Relaxed structures from a DFT study of these cases:
- N on O's site with added H near the interface of amorphous Al2O3 on β-Ga2O3(-201)
- N on O's site near the interface of amorphous Al2O3 on β-Ga2O3(-201)

They can include metastable forms and reference structures, such as a clean host or a free molecule. Learned potentials proposed many of the starting structures, and made any amorphous part.

A periodic cell (Al48Ga60HNO161, charge +1, net moment 1 μB), relaxed in HSE06:
271
Lattice="10.5862 0 0 0.3246 10.5813 0 0 0 25.3893" pbc="T T T"
Al 0.46 9.941 0.019
Ga 5.969 8.687 0.11
Ga 3.672 6.663 0.204
Ga 9.874 2.258 0.344
Ga 7.831 0.147 0.413
Ga 1.683 4.239 0.428
O 3.367 4.862 0.819
O 5.442 6.949 0.774
O 7.6 9.085 1.032
O 0.981 2.677 1.081
O 0.394 5.52 1.07
O 4.759 9.954 1.101
O 9.591 0.47 1.175
O 3.879 1.911 1.232
O 6.206 4.019 1.152
O 8.391 6.139 1.164
O 6.649 1.434 1.263
O 2.613 7.687 1.291
O 10.484 8.493 1.318
O 1.843 10.428 1.318
O 8.82 3.387 1.419
Ga 6.451 5.892 2.002
Ga 4.335 3.765 2.069
Ga 3.215 9.278 2.147
Ga 2.071 1.603 2.221
Ga 1.037 7.185 2.234
Ga 8.687 8.028 2.174
Ga 5.063 0.797 2.398
Ga 7.265 2.907 2.464
Ga 9.38 4.948 2.466
Ga 10.841 10.109 2.62
O 4.936 5.314 3.113
O 7.116 7.366 3.146
O 2.762 3.212 3.156
O 3.312 0.39 3.292
O 5.501 2.53 3.325
O 9.894 6.714 3.263
O 7.667 4.642 3.354
O 2.065 6.038 3.443
O 4.28 8.192 3.422
O 1.482 8.83 3.406
O 0.618 1.078 3.483
O 9.251 9.455 3.452
O 6.439 10.263 3.509
O 8.315 1.782 3.601
O 10.517 3.939 3.578
Ga 3.784 6.497 3.938
Ga 5.983 8.539 3.997
Ga 7.781 0.116 4.118
Ga 10.004 2.271 4.132
Ga 1.659 4.357 4.058
Ga 3.2 0.519 5.141
Ga 9.771 6.863 5.124
Ga 5.375 2.654 5.174
Ga 7.563 4.77 5.193
Ga 1.405 8.938 5.235
O 4.894 0.969 5.716
O 7.066 3.091 5.748
O 9.263 5.202 5.741
O 0.843 7.288 5.774
O 3.078 9.434 5.755
O 1.501 4.481 5.931
O 3.675 6.602 5.86
O 5.877 8.707 5.891
O 7.686 0.261 5.972
O 2.072 1.704 5.973
O 9.874 2.384 5.99
O 4.23 3.836 5.951
O 6.424 5.956 5.96
O 8.637 8.035 5.973
O 10.819 10.137 6
Ga 4.857 5.38 6.937
Ga 1.921 6.216 6.936
Ga 4.116 8.349 6.928
Ga 9.229 9.597 6.91
Ga 6.253 10.491 6.95
Ga 0.521 1.127 6.97
Ga 8.103 2.036 6.981
Ga 2.685 3.248 6.97
Ga 10.294 4.13 6.979
Ga 7.059 7.485 6.952
O 2.531 7.77 7.946
O 9.327 0.765 7.964
O 6.559 1.449 8.01
O 0.915 2.9 7.992
O 8.728 3.557 8.029
O 3.11 5.024 7.988
O 0.36 5.66 7.994
O 5.283 7.129 7.974
O 7.464 9.243 7.974
O 4.73 9.891 7.979
O 1.552 0.05 8.222
O 3.722 2.185 8.209
O 5.893 4.322 8.212
O 8.099 6.429 8.225
O 10.224 8.576 8.35
Ga 3.249 0.503 8.764
Ga 5.396 2.651 8.783
Ga 7.572 4.77 8.795
Ga 9.795 6.803 8.81
Ga 1.433 8.946 8.787
H 9.567 9.242 9.443
Ga 9.231 0.989 9.784
Ga 5.166 7.246 9.841
Ga 7.243 9.386 9.809
Ga 0.8 3.058 9.853
Ga 2.986 5.156 9.857
O 9.096 9.741 10.222
O 0.334 1.351 10.373
O 2.495 3.476 10.397
O 4.673 5.588 10.433
O 6.858 7.703 10.4
O 3.123 0.63 10.626
O 5.283 2.785 10.648
O 10.235 4.26 10.63
O 4.007 8.438 10.618
O 1.254 9.073 10.646
O 6.165 10.576 10.626
N 8.049 2.098 10.688
O 7.472 4.919 10.664
O 1.838 6.342 10.678
O 9.69 7.003 10.674
Ga 1.359 0.284 11.623
Ga 4.624 9.982 11.644
Ga 6.434 1.548 11.681
Ga 3.523 2.426 11.664
Ga 8.67 3.71 11.68
Ga 5.692 4.544 11.728
Ga 0.277 5.752 11.694
Ga 7.882 6.648 11.7
Ga 2.482 7.864 11.675
Ga 10.145 8.679 11.777
O 1.974 1.816 12.619
O 8.51 8.214 12.619
O 10.672 10.31 12.575
O 4.727 1.183 12.72
O 4.115 3.969 12.659
O 6.32 6.098 12.686
O 2.865 9.609 12.675
O 7.54 0.434 12.793
O 9.714 2.58 12.823
O 6.906 3.336 12.763
O 9.119 5.431 12.77
O 0.699 7.528 12.836
O 5.68 8.918 12.834
O 1.301 4.676 12.864
O 3.469 6.845 12.963
Ga 9.212 0.914 13.368
Ga 0.819 3 13.401
Ga 7.355 9.368 13.428
Ga 2.965 5.152 13.477
Ga 5.163 7.282 13.483
Al 4.664 1.217 14.536
Al 2.792 9.732 14.453
Al 6.88 3.394 14.56
Al 9.138 5.499 14.607
Al 0.578 7.63 14.663
O 4.448 10.156 14.936
O 6.3 1.759 14.987
O 1.288 0.25 15.133
O 8.549 3.879 15.069
O 0.187 5.963 15.129
O 9.081 0.976 15.19
O 0.732 2.908 15.22
O 5.661 4.544 15.225
O 2.176 8.24 15.186
O 2.874 5.045 15.278
O 8.013 6.685 15.311
O 5.343 7.384 15.319
O 7.266 9.5 15.258
O 3.522 2.314 15.365
O 9.986 8.757 15.408
Al 6.438 6.083 15.936
Al 1.848 1.709 16.013
Al 7.301 0.686 16.128
Al 4.058 3.902 16.122
Al 9.642 2.741 16.221
Al 5.563 9.062 16.177
Al 10.493 10.359 16.187
Al 8.457 8.3 16.441
Al 1.365 5.156 16.468
O 7.966 2.274 17.047
Al 2.342 8.322 16.999
O 5.636 0.139 17.05
O 0.105 1.377 17.121
O 10.489 4.169 17.192
O 8.714 10.213 17.242
O 1.49 6.793 17.343
O 6.75 8.085 17.341
O 3.954 9.058 17.262
O 2.662 4.191 17.445
O 6.935 5.253 17.398
O 2.599 1.035 17.545
O 1.037 9.473 17.453
O 5.096 3.522 17.676
O 9.304 7.193 17.708
Al 4.09 0.148 17.918
Al 6.975 3.405 18.091
Al 1.072 0.437 18.292
Al 8.21 5.941 18.371
Al 3.818 4.119 18.742
Al 0.32 7.412 18.697
Al 7.788 0.526 18.836
Al 10.214 4.099 18.924
O 8.463 4.25 18.978
Al 6.626 8.264 19.119
O 6.627 1.909 19.162
O 10.693 5.742 19.559
O 2.11 7.91 19.608
O 4.367 0.442 19.664
O 4.172 5.566 19.673
O 7.478 6.8 19.725
O 4.923 8.339 19.714
O 7.545 9.623 19.712
O 9.138 0.679 19.899
O 0.458 2.867 19.86
O 10.305 8.582 19.922
O 1.161 0.174 19.958
O 3.482 2.935 20.005
Al 3.607 7.179 20.125
Al 5.216 2.064 20.278
Al 1.932 3.061 20.82
Al 1.232 9.105 20.84
Al 4.412 9.712 20.793
Al 10.522 1.27 20.91
Al 9.061 9.596 20.871
O 5.805 3.716 20.968
Al 5.026 5.297 21.345
Al 0.319 5.812 21.308
Al 7.983 6.488 21.399
O 1.658 4.652 21.667
O 9.235 5.229 21.84
O 4.088 6.861 21.806
O 2.912 9.42 21.76
O 8.649 8.022 21.92
O 10.598 10.233 21.922
O 5.408 1.47 21.972
O 1.56 1.821 21.956
O 0.907 7.312 21.997
O 6.404 6.238 22.078
O 5.533 9.319 22.088
O 9.488 2.202 22.244
O 8.143 10.527 22.333
Al 6.157 0.063 22.749
Al 5.602 3.131 22.757
O 4.284 4.404 22.765
Al 5.481 7.644 22.822
Al 8.884 3.729 22.902
Al 9.261 0.64 23.214
Al 2.643 4.756 23.163
O 7.186 3.692 23.489
Al 3.102 9.406 23.549
Al 1.729 1.717 23.675
Al 0.975 7.369 23.727
Al 8.623 8.301 23.662
O 6.916 7.972 23.984
O 3.046 0.528 24.097
O 2.05 3.406 24.146
O 2.189 6.128 24.213
O 9.863 7.046 24.237
O 4.263 8.155 24.187
O 1.526 8.947 24.262
O 0.233 1.026 24.362
O 5.265 2.415 24.404
O 9.739 4.148 24.415
O 9.413 9.727 24.408
O 6.189 10.498 24.503
O 8.256 1.672 24.684
Al 4.481 0.971 25.134
Al 6.813 2.873 25.136
Al 9.58 5.664 25.292

A periodic cell (Al48Ga60HNO161), relaxed in HSE06:
271
Lattice="10.5862 0 0 0.3246 10.5813 0 0 0 25.3893" pbc="T T T"
Al 0.458 9.942 0.023
Ga 5.966 8.691 0.11
Ga 3.668 6.666 0.212
Ga 9.87 2.261 0.346
Ga 7.829 0.152 0.418
Ga 1.68 4.243 0.433
O 3.367 4.863 0.813
O 5.441 6.95 0.768
O 7.601 9.085 1.022
O 0.98 2.677 1.073
O 0.392 5.523 1.065
O 4.758 9.96 1.101
O 9.589 0.474 1.17
O 3.877 1.915 1.235
O 6.201 4.022 1.155
O 8.386 6.14 1.162
O 6.647 1.439 1.259
O 2.607 7.697 1.288
O 10.482 8.5 1.313
O 1.841 10.434 1.316
O 8.81 3.391 1.412
Ga 6.446 5.895 2.007
Ga 4.332 3.769 2.075
Ga 2.068 1.61 2.227
Ga 1.032 7.198 2.245
Ga 8.683 8.036 2.18
Ga 3.209 9.285 2.158
Ga 5.061 0.801 2.411
Ga 7.263 2.907 2.474
Ga 9.372 4.955 2.473
Ga 10.837 10.118 2.624
O 2.752 3.223 3.15
O 4.928 5.321 3.11
O 7.107 7.373 3.138
O 3.309 0.395 3.296
O 5.497 2.533 3.329
O 9.886 6.723 3.26
O 7.66 4.646 3.355
O 2.067 6.037 3.425
O 4.282 8.194 3.413
O 1.478 8.84 3.407
O 9.244 9.465 3.44
O 0.612 1.091 3.473
O 6.448 10.265 3.507
O 8.317 1.774 3.598
O 10.514 3.937 3.567
Ga 3.777 6.504 3.948
Ga 5.98 8.545 4.007
Ga 9.999 2.275 4.147
Ga 1.65 4.366 4.063
Ga 7.784 0.112 4.154
Ga 9.756 6.885 5.134
Ga 3.192 0.523 5.155
Ga 5.374 2.652 5.187
Ga 7.558 4.774 5.203
Ga 1.383 8.955 5.248
O 4.892 0.965 5.714
O 7.069 3.089 5.739
O 9.261 5.212 5.725
O 0.852 7.279 5.735
O 3.069 9.432 5.743
O 4.223 3.838 5.948
O 1.491 4.488 5.929
O 3.67 6.606 5.856
O 8.614 8.065 5.946
O 5.865 8.714 5.892
O 7.683 0.27 5.997
O 2.055 1.713 5.963
O 9.862 2.396 5.998
O 6.415 5.966 5.953
O 10.795 10.166 5.977
Ga 4.844 5.394 6.932
Ga 7.052 7.508 6.948
Ga 4.101 8.358 6.94
Ga 0.5 1.132 6.985
Ga 8.103 2.032 6.997
Ga 2.664 3.257 6.964
Ga 10.277 4.147 6.995
Ga 1.896 6.234 6.957
Ga 9.239 9.594 6.986
Ga 6.254 10.498 6.98
O 2.529 7.782 7.945
O 9.325 0.771 7.998
O 6.528 1.485 7.996
O 0.901 2.904 7.995
O 8.693 3.595 8.003
O 3.099 5.027 7.986
O 0.34 5.667 7.993
O 5.278 7.135 7.974
O 7.461 9.249 7.99
O 4.712 9.903 7.967
O 1.546 0.053 8.209
O 3.693 2.187 8.199
O 5.877 4.34 8.207
O 8.092 6.457 8.206
O 10.285 8.522 8.212
Ga 3.234 0.501 8.769
Ga 5.353 2.674 8.772
Ga 7.553 4.817 8.786
Ga 9.787 6.857 8.8
Ga 1.392 8.955 8.778
H 7.68 2.482 9.727
Ga 5.183 7.244 9.846
Ga 9.268 0.839 9.872
Ga 0.805 3.026 9.862
Ga 2.992 5.143 9.861
Ga 7.369 9.348 9.861
O 0.371 1.321 10.397
O 2.506 3.458 10.399
O 4.683 5.578 10.431
O 6.874 7.671 10.417
O 9.076 9.746 10.405
O 3.146 0.622 10.628
N 8.054 2.096 10.581
O 5.289 2.769 10.64
O 10.25 4.228 10.642
O 4.02 8.422 10.628
O 1.279 9.07 10.637
O 6.197 10.537 10.619
O 7.479 4.901 10.659
O 1.845 6.325 10.675
O 9.685 6.969 10.664
Ga 1.382 0.263 11.643
Ga 6.495 1.503 11.639
Ga 4.658 9.966 11.626
Ga 3.548 2.405 11.664
Ga 8.686 3.642 11.653
Ga 5.709 4.522 11.719
Ga 0.274 5.747 11.688
Ga 7.899 6.618 11.713
Ga 2.472 7.858 11.667
Ga 10.103 8.71 11.681
O 2.003 1.804 12.639
O 10.716 10.279 12.62
O 4.753 1.169 12.712
O 6.927 3.312 12.749
O 4.131 3.956 12.661
O 6.328 6.068 12.7
O 8.532 8.162 12.665
O 2.89 9.6 12.675
O 7.541 0.434 12.843
O 9.728 2.56 12.837
O 9.128 5.402 12.772
O 0.694 7.527 12.794
O 5.693 8.906 12.845
O 1.307 4.669 12.865
O 3.472 6.838 12.961
Ga 9.236 0.886 13.365
Ga 0.833 2.989 13.395
Ga 7.378 9.344 13.419
Ga 2.974 5.143 13.464
Ga 5.17 7.266 13.471
Al 2.805 9.725 14.444
Al 4.681 1.206 14.518
Al 6.894 3.378 14.54
Al 9.15 5.484 14.597
Al 0.57 7.636 14.609
O 4.46 10.151 14.943
O 6.308 1.753 15.003
O 1.306 0.236 15.148
O 8.555 3.866 15.08
O 0.197 5.969 15.12
O 9.096 0.973 15.196
O 0.747 2.898 15.222
O 5.675 4.524 15.221
O 2.171 8.233 15.165
O 2.887 5.035 15.27
O 8.027 6.666 15.32
O 5.353 7.369 15.315
O 7.277 9.484 15.26
O 3.539 2.301 15.364
O 9.995 8.751 15.406
Al 6.447 6.064 15.923
Al 1.866 1.703 16.009
Al 7.317 0.668 16.117
Al 4.07 3.891 16.11
Al 9.654 2.724 16.215
Al 5.576 9.049 16.167
Al 10.505 10.349 16.184
Al 8.466 8.29 16.431
Al 1.374 5.155 16.452
Al 2.345 8.311 16.969
O 5.652 0.119 17.062
O 0.117 1.367 17.127
O 7.982 2.25 17.07
O 10.498 4.166 17.186
O 8.728 10.2 17.24
O 1.509 6.785 17.348
O 6.759 8.076 17.341
O 3.957 9.043 17.255
O 2.668 4.183 17.438
O 6.933 5.246 17.398
O 2.611 1.026 17.546
O 1.045 9.455 17.457
O 5.101 3.516 17.676
O 9.314 7.19 17.709
Al 4.1 0.132 17.912
Al 6.981 3.401 18.087
Al 1.086 0.424 18.286
Al 8.21 5.945 18.363
Al 3.821 4.117 18.735
Al 0.331 7.418 18.691
Al 7.794 0.537 18.817
Al 10.221 4.105 18.915
O 8.47 4.255 18.975
Al 6.633 8.27 19.112
O 6.627 1.914 19.168
O 10.702 5.745 19.558
O 2.109 7.907 19.625
O 4.368 0.441 19.662
O 4.175 5.563 19.672
O 7.482 6.803 19.722
O 4.927 8.34 19.711
O 7.549 9.631 19.705
O 9.137 0.684 19.896
O 0.458 2.874 19.862
O 10.306 8.584 19.921
O 1.161 0.176 19.956
O 3.483 2.938 20.005
Al 3.612 7.178 20.119
Al 5.215 2.064 20.277
Al 1.933 3.066 20.82
Al 1.232 9.105 20.841
Al 4.413 9.712 20.791
Al 10.521 1.274 20.903
Al 9.06 9.604 20.863
O 5.805 3.717 20.974
Al 5.027 5.298 21.345
Al 0.32 5.817 21.305
Al 7.985 6.494 21.395
O 1.66 4.657 21.668
O 9.235 5.234 21.838
O 4.092 6.864 21.802
O 2.913 9.426 21.762
O 8.647 8.029 21.918
O 10.597 10.239 21.918
O 5.403 1.472 21.973
O 1.562 1.825 21.956
O 0.902 7.315 22.001
O 6.406 6.24 22.076
O 5.537 9.321 22.082
O 9.487 2.207 22.242
O 8.142 10.534 22.329
Al 6.157 0.066 22.748
Al 5.601 3.132 22.761
O 4.284 4.409 22.768
Al 5.481 7.647 22.82
Al 8.883 3.732 22.901
Al 9.261 0.643 23.213
Al 2.643 4.761 23.166
O 7.185 3.694 23.492
Al 3.1 9.412 23.551
Al 1.728 1.722 23.677
Al 0.972 7.372 23.73
Al 8.622 8.304 23.662
O 6.915 7.974 23.982
O 3.045 0.533 24.099
O 2.049 3.412 24.146
O 2.19 6.135 24.211
O 9.859 7.047 24.237
O 4.263 8.162 24.183
O 1.524 8.952 24.261
O 0.232 1.028 24.358
O 5.265 2.416 24.406
O 9.738 4.153 24.411
O 9.414 9.729 24.403
O 6.186 10.499 24.499
O 8.255 1.673 24.681
Al 4.482 0.972 25.142
Al 6.812 2.875 25.145
Al 9.577 5.665 25.295

A periodic cell (Al48Ga60HNO161, charge +4), relaxed in HSE06:
271
Lattice="10.5862 0 0 0.3246 10.5813 0 0 0 25.3893" pbc="T T T"
Al 0.481 9.942 0.005
Ga 5.986 8.682 0.101
Ga 3.691 6.656 0.173
Ga 9.902 2.265 0.328
Ga 7.859 0.135 0.42
Ga 1.71 4.239 0.402
O 3.391 4.856 0.821
O 5.457 6.943 0.776
O 1.013 2.682 1.085
O 6.246 3.995 1.144
O 0.412 5.514 1.067
O 7.608 9.081 1.059
O 4.787 9.934 1.12
O 9.617 0.467 1.188
O 3.912 1.902 1.232
O 8.406 6.109 1.161
O 6.676 1.397 1.304
O 2.637 7.667 1.284
O 10.502 8.486 1.324
O 1.875 10.42 1.307
O 8.883 3.345 1.484
Ga 6.478 5.869 1.956
Ga 4.358 3.753 2.053
Ga 3.235 9.261 2.116
Ga 2.115 1.593 2.189
Ga 1.06 7.162 2.2
Ga 8.72 8.014 2.155
Ga 5.105 0.775 2.381
Ga 7.294 2.884 2.453
Ga 9.406 4.94 2.456
Ga 10.875 10.091 2.604
O 4.975 5.293 3.109
O 7.158 7.323 3.134
O 2.807 3.191 3.173
O 3.36 0.38 3.292
O 5.541 2.509 3.346
O 9.916 6.707 3.253
O 7.702 4.601 3.377
O 2.084 6.04 3.446
O 4.287 8.188 3.429
O 1.521 8.822 3.395
O 0.678 1.057 3.476
O 9.285 9.444 3.474
O 10.55 3.964 3.594
O 6.449 10.257 3.581
O 8.324 1.791 3.68
Ga 3.808 6.481 3.89
Ga 6.011 8.498 3.903
Ga 10.057 2.271 4.017
Ga 1.7 4.353 4.028
Ga 7.816 0.102 4.111
Ga 3.245 0.505 5.113
Ga 9.796 6.868 5.096
Ga 5.412 2.642 5.17
Ga 7.609 4.739 5.191
Ga 1.439 8.932 5.207
O 4.926 0.973 5.794
O 9.29 5.216 5.77
O 0.864 7.291 5.774
O 3.101 9.446 5.803
O 9.991 2.389 5.918
O 7.077 3.075 5.866
O 1.54 4.491 5.928
O 3.694 6.593 5.856
O 8.639 8.035 5.949
O 5.874 8.619 5.851
O 7.644 0.309 6.03
O 2.16 1.694 5.995
O 4.277 3.829 5.959
O 6.462 5.919 5.966
O 10.841 10.143 5.958
Ga 6.24 10.252 6.717
Ga 8.346 2.056 6.796
Ga 0.592 1.109 6.899
Ga 2.713 3.27 6.939
Ga 4.882 5.389 6.895
Ga 1.942 6.225 6.922
Ga 7.113 7.414 6.939
Ga 4.104 8.291 6.922
Ga 9.297 9.544 6.925
Ga 10.376 4.165 6.958
O 9.331 0.748 7.892
O 7.478 9.243 7.945
O 0.95 2.891 7.983
O 8.809 3.526 8.006
O 3.158 5.006 7.998
O 0.422 5.646 8.039
O 5.308 7.137 7.978
O 2.572 7.754 7.976
O 4.804 9.957 8.013
O 1.539 0.061 8.222
O 3.802 2.211 8.21
O 5.961 4.356 8.216
O 8.145 6.413 8.245
O 10.295 8.53 8.238
Ga 3.215 0.548 8.726
Ga 7.673 4.742 8.814
Ga 9.847 6.837 8.804
Ga 1.426 8.934 8.77
O 6.941 1.862 9.029
Ga 5.112 3.054 9.07
H 5.557 10.258 9.492
Ga 9.33 0.722 9.71
Ga 0.725 3.092 9.83
Ga 2.904 5.193 9.849
Ga 5.126 7.196 9.845
Ga 7.446 9.148 9.794
N 7.549 1.692 10.061
O 6.055 10.31 10.347
O 0.26 1.387 10.387
O 2.455 3.484 10.378
O 4.642 5.511 10.418
O 6.853 7.554 10.395
O 9.04 9.747 10.397
O 3.122 0.634 10.604
O 3.974 8.39 10.628
O 1.247 9.111 10.625
O 10.164 4.266 10.672
O 7.454 4.733 10.689
O 1.788 6.38 10.657
O 9.65 7.002 10.674
O 5.202 2.811 10.853
Ga 1.319 0.277 11.61
Ga 3.42 2.466 11.728
Ga 0.263 5.813 11.688
Ga 2.422 7.882 11.692
Ga 10.088 8.724 11.704
Ga 4.533 9.942 11.663
Ga 7.857 6.698 11.764
Ga 8.665 3.91 11.928
Ga 5.622 4.591 11.861
Ga 6.324 1.746 12.082
O 7.503 0.441 12.649
O 1.901 1.817 12.604
O 10.663 10.31 12.59
O 4.649 1.136 12.734
O 9.653 2.546 12.703
O 4.045 3.984 12.741
O 6.287 6.125 12.707
O 8.484 8.241 12.655
O 2.827 9.621 12.671
O 6.96 3.345 12.848
O 1.247 4.691 12.848
O 9.089 5.537 12.812
O 0.664 7.567 12.808
O 5.673 8.928 12.786
O 3.436 6.851 12.952
Ga 9.177 0.891 13.35
Ga 0.745 3.012 13.37
Ga 7.323 9.398 13.442
Ga 2.886 5.192 13.528
Ga 5.11 7.324 13.506
Al 2.71 9.752 14.462
Al 4.577 1.182 14.596
Al 9.137 5.598 14.659
Al 0.523 7.708 14.659
O 6.243 1.669 14.845
O 4.378 10.115 14.904
Al 6.984 3.3 14.975
O 8.674 3.945 14.979
O 1.228 0.295 15.119
O 9.01 1.007 15.148
O 10.769 6.039 15.124
O 0.7 2.924 15.175
O 2.111 8.277 15.203
O 5.678 4.513 15.286
O 2.852 5.084 15.313
O 7.954 6.721 15.33
O 5.291 7.393 15.329
O 7.215 9.517 15.258
O 3.475 2.329 15.379
O 9.905 8.805 15.419
Al 1.798 1.737 16.012
Al 6.381 6.1 15.965
Al 7.169 0.684 16.129
Al 9.666 2.839 16.165
Al 4.019 3.916 16.156
Al 5.476 9.073 16.204
Al 10.408 10.418 16.197
Al 8.393 8.277 16.435
Al 1.36 5.225 16.505
O 7.687 2.538 16.688
O 5.509 0.201 16.971
Al 2.265 8.384 17.042
O 10.587 1.454 17.11
O 10.486 4.217 17.171
O 6.703 8.142 17.349
O 3.887 9.098 17.273
O 8.623 10.373 17.268
O 6.891 5.306 17.432
O 1.437 6.842 17.358
O 0.956 9.555 17.441
O 2.631 4.224 17.465
O 2.512 1.08 17.551
O 5.052 3.533 17.696
O 9.259 7.211 17.705
Al 4.005 0.187 17.925
Al 6.907 3.457 18.083
Al 0.974 0.51 18.313
Al 8.211 5.933 18.395
Al 0.278 7.409 18.722
Al 3.783 4.139 18.77
Al 7.765 0.473 18.922
Al 10.212 4.086 18.912
O 8.455 4.206 18.911
O 6.656 1.9 19.082
Al 6.601 8.24 19.147
O 4.373 0.454 19.648
O 10.641 5.738 19.554
O 2.09 7.924 19.587
O 4.153 5.584 19.677
O 7.473 6.782 19.742
O 4.902 8.343 19.717
O 0.46 2.845 19.828
O 7.528 9.587 19.757
O 9.142 0.662 19.921
O 10.289 8.581 19.932
O 1.151 0.174 19.958
O 3.476 2.927 20.003
Al 3.58 7.193 20.143
Al 5.228 2.068 20.246
Al 1.926 3.045 20.812
Al 1.232 9.106 20.837
Al 4.413 9.724 20.792
Al 10.525 1.253 20.937
O 5.816 3.719 20.915
Al 9.066 9.564 20.914
Al 5.024 5.3 21.33
Al 0.309 5.801 21.308
Al 7.979 6.473 21.421
O 1.649 4.639 21.647
O 2.912 9.415 21.749
O 9.234 5.211 21.845
O 4.08 6.857 21.816
O 5.442 1.467 21.938
O 1.55 1.81 21.95
O 8.66 8 21.935
O 10.604 10.214 21.94
O 0.916 7.297 21.985
O 6.396 6.229 22.086
O 5.525 9.32 22.093
O 9.491 2.186 22.25
O 8.152 10.506 22.35
Al 6.162 0.057 22.748
Al 5.612 3.124 22.723
O 4.288 4.38 22.73
Al 5.48 7.638 22.822
Al 8.893 3.714 22.9
Al 2.651 4.75 23.135
Al 9.265 0.629 23.223
O 7.192 3.684 23.463
Al 3.111 9.397 23.538
Al 1.739 1.711 23.666
Al 0.99 7.359 23.715
Al 8.633 8.293 23.673
O 6.925 7.967 23.987
O 3.054 0.521 24.091
O 2.062 3.401 24.129
O 2.199 6.109 24.209
O 9.878 7.038 24.239
O 4.27 8.146 24.193
O 1.537 8.938 24.258
O 0.242 1.024 24.367
O 5.274 2.409 24.383
O 9.735 4.116 24.435
O 9.419 9.724 24.427
O 6.197 10.495 24.507
O 8.261 1.675 24.703
Al 4.49 0.972 25.112
Al 6.822 2.871 25.096
Al 9.6 5.652 25.28
